crystal & space group & case & method & remark & result \\
\hline
TiPtSi$_2$ & P2$_1$/m, monoclinic & ε$_{biax}$ = +2.25% in the (001) plane & WC & - & average DOS within approximately ±0.2 eV of the Fermi level 0.357 states/eV per atom; E$_{strained}$ − E$_{unstrained}$ 10.44 meV atom⁻¹; average of the two in-plane principal stresses (tension taken as positive) 4.583 GPa \\
Nb3Zr2N5 & R-3m & - & revPBE & - & average DOS within approximately ±0.2 eV of the Fermi level 0.401 states/eV per atom \\
SrAg$_2$Si$_2$ & I4/mmm, tetragonal & ε$_{biax}$ = +3% in the (001) plane & r2SCAN meta-GGA & - & average DOS within approximately ±0.2 eV of the Fermi level 0.317 states/eV per atom; average of the two in-plane principal stresses (tension taken as positive) 3.228 GPa \\
NiW$_2$ & Fm$\bar{3}$m, cubic & - & DFT (PBEsol) & - & average DOS within approximately ±0.2 eV of the Fermi level 1.228 states/eV per atom; Fermi velocity averaged over the Fermi surface 3.911 10⁵ m/s \\
CsGaOSe & Pmm2, orthorhombic & under an applied pressure of 0.5 GPa & DFT-LDA & - & average DOS within approximately ±0.2 eV of the Fermi level 0.242 states/eV per atom; Fermi velocity averaged over the Fermi surface 3.484 10⁵ m/s \\
AuSbO$_2$ & R$\bar{3}$m, rhombohedral & - & DFT (PBE) & doubtful & average DOS within approximately ±0.2 eV of the Fermi level 0.061 states/eV per atom \\
Ag$_3$Cu$_2$NiSn$_2$ & Amm2, orthorhombic & ε$_{biax}$ = -1.5% in the (010) plane & RPBE & - & average DOS within approximately ±0.2 eV of the Fermi level 0.405 states/eV per atom \\
Ga6SSe2Te6 & - & sheet & PBE+D3(BJ) & - & average DOS within approximately ±0.2 eV of the Fermi level 0.325 states/eV per atom \\